Computed values

At the BSE on r2SCAN level, tetragonal ordered BeTe0.5S0.5 (I-42d) shows a X-ray linear dichroism (XLD) at the beryllium K edge of 1.48 Mb and an E_CBM − E_peak for the first Be K-edge XANES peak (BSE) of 0.0 eV.